## RbTiF4 (P4/mbm, No. 127)
r2SCAN+U results
magnetization M: 0.0 μB/atom

## Ca8P5 (Amm2, No. 38)
r2SCAN+rVV10 results
logarithmic volume derivative of the magnetic moment: -0.02
inverse volume compressibility: 50.4 GPa

## BaCaMg2In2 (P-3m1, No. 164)
r2SCAN meta-GGA results
ħω_p (intraband, unscreened): 3.13 eV
smallest principal Drude plasma energy ħω_p: 2.81 eV
energy of the lowest plasmon mode: 10.18 eV
quasi-static Q_LSPR (−ε1/ε2) at 633 nm: 0.03
solar absorptance αs (opaque): 46 %
luminous transmittance T_lum for a 10 nm thin film: 30 %

## Ca2Zn3 (Immm, No. 71)
r2SCAN meta-GGA results
reflectivity at 450 nm: 57 %
reflectivity at 550 nm: 67 %
reflectivity at 633 nm: 73 %
reflectivity at 650 nm: 74 %